First-principles data

[r²SCAN] FeNbNiRu (Pmmm, no. 47): imaginary part of the interband dielectric function at 0.5 eV = 36, imaginary part of the interband dielectric function at 0.75 eV = 31, imaginary part of the interband dielectric function at 1 eV = 35, imaginary part of the interband dielectric function at 1.25 eV = 39, imaginary part of the interband dielectric function at 1.5 eV = 39, imaginary part of the interband dielectric function at 2 eV = 44
[r²SCAN] Ge6Nb2Ti (C222, no. 21): imaginary part of the interband dielectric function at 3 eV = 22, imaginary part of the interband dielectric function at 5 eV = 17
[r²SCAN] BPt6Sn2 (C2/m, no. 12): imaginary part of the interband dielectric function at 3 eV = 18, imaginary part of the interband dielectric function at 5 eV = 8.2
[r²SCAN] Zr5ZnGe3 (P63/mcm): imaginary part of the interband dielectric function at 0.5 eV = 58, imaginary part of the interband dielectric function at 0.75 eV = 25, imaginary part of the interband dielectric function at 1 eV = 19, imaginary part of the interband dielectric function at 1.25 eV = 21, imaginary part of the interband dielectric function at 1.5 eV = 20, imaginary part of the interband dielectric function at 2 eV = 17
[r²SCAN] Au5GeLa6 (Immm, no. 71): imaginary part of the interband dielectric function at 0.5 eV = 94, imaginary part of the interband dielectric function at 0.75 eV = 54, imaginary part of the interband dielectric function at 1 eV = 33, imaginary part of the interband dielectric function at 1.25 eV = 27, imaginary part of the interband dielectric function at 1.5 eV = 23, imaginary part of the interband dielectric function at 2 eV = 13
[r²SCAN] Ag3Zn7 (C2/m, no. 12): imaginary part of the interband dielectric function at 3 eV = 7.5, imaginary part of the interband dielectric function at 5 eV = 2.5
[r²SCAN] ScPt6Zn5 (Cmmm): imaginary part of the interband dielectric function at 0.5 eV = 51, imaginary part of the interband dielectric function at 0.75 eV = 29, imaginary part of the interband dielectric function at 1 eV = 26, imaginary part of the interband dielectric function at 1.25 eV = 23, imaginary part of the interband dielectric function at 1.5 eV = 18, imaginary part of the interband dielectric function at 2 eV = 16
[r²SCAN] BaIrP (Cmce, no. 64): imaginary part of the interband dielectric function at 3 eV = 7.5, imaginary part of the interband dielectric function at 5 eV = 7.1
[r²SCAN] WRu3 (Imm2): imaginary part of the interband dielectric function at 3 eV = 30, imaginary part of the interband dielectric function at 5 eV = 13
[r²SCAN] GeIr2La2 (C2/c, no. 15): imaginary part of the interband dielectric function at 0.5 eV = 55, imaginary part of the interband dielectric function at 0.75 eV = 38, imaginary part of the interband dielectric function at 1 eV = 33, imaginary part of the interband dielectric function at 1.25 eV = 27, imaginary part of the interband dielectric function at 1.5 eV = 23, imaginary part of the interband dielectric function at 2 eV = 18
[r²SCAN] Ca2PPt (Amm2, no. 38): imaginary part of the interband dielectric function at 3 eV = 9.7, imaginary part of the interband dielectric function at 5 eV = 4.3
[r²SCAN] Se5Y6Zn (C2/m, no. 12): imaginary part of the interband dielectric function at 3 eV = 4.3, imaginary part of the interband dielectric function at 5 eV = 5.6
[r²SCAN] Ir3Ni5 (P4/mmm, no. 123): imaginary part of the interband dielectric function at 3 eV = 13, imaginary part of the interband dielectric function at 5 eV = 6.1
[r²SCAN] CaIn2Ni (Cmcm, no. 63): imaginary part of the interband dielectric function at 0.5 eV = 42, imaginary part of the interband dielectric function at 0.75 eV = 32, imaginary part of the interband dielectric function at 1 eV = 28, imaginary part of the interband dielectric function at 1.25 eV = 19, imaginary part of the interband dielectric function at 1.5 eV = 17, imaginary part of the interband dielectric function at 2 eV = 18
[r²SCAN] HoPt4In (F-43m): imaginary part of the interband dielectric function at 3 eV = 15, imaginary part of the interband dielectric function at 5 eV = 7.3
[r²SCAN] Y6Mg23Au (Fm-3m): imaginary part of the interband dielectric function at 3 eV = 8.0, imaginary part of the interband dielectric function at 5 eV = 2.8
[r²SCAN] Cu3Ge2Pd4 (C2/m, no. 12): imaginary part of the interband dielectric function at 3 eV = 8.9, imaginary part of the interband dielectric function at 5 eV = 6.9
[r²SCAN] NiBiAs (Pmn21): imaginary part of the interband dielectric function at 3 eV = 18, imaginary part of the interband dielectric function at 5 eV = 6.8
[r²SCAN] NP2V5 (Pbam, no. 55): imaginary part of the interband dielectric function at 0.5 eV = 97, imaginary part of the interband dielectric function at 0.75 eV = 70, imaginary part of the interband dielectric function at 1 eV = 59, imaginary part of the interband dielectric function at 1.25 eV = 45, imaginary part of the interband dielectric function at 1.5 eV = 37, imaginary part of the interband dielectric function at 2 eV = 27
[r²SCAN] CoNiP (P4/nmm): imaginary part of the interband dielectric function at 0.5 eV = 21, imaginary part of the interband dielectric function at 0.75 eV = 31, imaginary part of the interband dielectric function at 1 eV = 40, imaginary part of the interband dielectric function at 1.25 eV = 37, imaginary part of the interband dielectric function at 1.5 eV = 29, imaginary part of the interband dielectric function at 2 eV = 20
[r²SCAN] AuCu3Pd12 (P4/mmm, no. 123): imaginary part of the interband dielectric function at 0.5 eV = 66, imaginary part of the interband dielectric function at 0.75 eV = 43, imaginary part of the interband dielectric function at 1 eV = 34, imaginary part of the interband dielectric function at 1.25 eV = 28, imaginary part of the interband dielectric function at 1.5 eV = 25, imaginary part of the interband dielectric function at 2 eV = 18
[r²SCAN] CrFe3 (Immm, no. 71): imaginary part of the interband dielectric function at 0.5 eV = 50, imaginary part of the interband dielectric function at 0.75 eV = 42, imaginary part of the interband dielectric function at 1 eV = 40, imaginary part of the interband dielectric function at 1.25 eV = 35, imaginary part of the interband dielectric function at 1.5 eV = 31, imaginary part of the interband dielectric function at 2 eV = 26
[r²SCAN] AuPdRhY (Pmmm, no. 47): imaginary part of the interband dielectric function at 3 eV = 21, imaginary part of the interband dielectric function at 5 eV = 6.9
[r²SCAN] Al20Ti2Y (Fd-3m, no. 227): imaginary part of the interband dielectric function at 3 eV = 17, imaginary part of the interband dielectric function at 5 eV = 7.3